First-principles data

With SOGGA, we obtain for a neutral Pt-on-Sc antisite defect (Pt_Sc) in ZnPt2Sc (space group I-4m2, #119) (pure-element reservoirs, 36-atom supercell) (remark: doubtful: it includes the strain energy of another functional's geometry) a formation enthalpy of 3.13 eV.

With hybrid DFT (HSE06), we obtain for a neutral Pb interstitial in Pb8S7Se (space group Cmmm) (32-atom cell, from the pure elements) (remark: doubtful: it includes the strain energy of another functional's geometry) a formation enthalpy of 3.62 eV.

With r²SCAN+D4+SOC, we obtain for a neutral interstitial Cu atom (Cu_i) in Sr3Ba3As4P2 (space group P-62m, #189) (pure-element reservoirs, 36-atom supercell) (remark: doubtful: it includes the strain energy of another functional's geometry) a formation enthalpy of 1.92 eV.

Calculations on a neutral S monovacancy (V_S) (site 6 of 7) in Mo3WS7Se (space group Cm, #8) (pure-element reservoirs, 24-atom supercell) with r²SCAN+D3(BJ) yield a formation enthalpy of 3.57 eV.

With DFT (PBEsol), we obtain for a neutral Au monovacancy (V_Au) (next to 3 Bi and 5 Sb) in In3Au4Sb3Bi2 (space group Cm, #8) (pure-element reservoirs, 36-atom supercell) a formation enthalpy of 0.57 eV.

Calculations on a neutral Cs monovacancy (V_Cs) in RhCsSe2 (space group R3m, #160) (pure-element reservoirs, 28-atom supercell) with DFT (r2SCAN) yield a formation enthalpy of 1.54 eV.

With DFT (r2SCAN), we obtain for a neutral interstitial B atom (B_i) in Co2Ge (space group P4/nmm, #129) (24-atom host supercell, Co-rich regime) (remark: doubtful: it includes the strain energy of another functional's geometry) a formation enthalpy of 1.37 eV.

With DFT (r2SCAN), we obtain for a neutral Ag vacancy in SrAg2Te2 (space group I4/mmm) (25-atom cell, from the pure elements) a formation enthalpy of 0.56 eV.